{"compound": "Mo(110) (clean surface)", "system": "tricarbonyl(cycloheptatriene)molybdenum adsorbed on a full inhibitor layer of 3-hexyne (bound by hexyne → C6H9* + ½ H2; 3.3 per nm²), 1.54 nm² cell", "method": "r2SCAN+rVV10", "d_min(Mo_molecule–H_inhibitor) [Å]": 3.14, "height of the precursor Mo atom above the topmost heavy atom of the undisturbed layer [Å]": 3.1, "net Bader charge of the adsorbed molecule [e]": -0.01}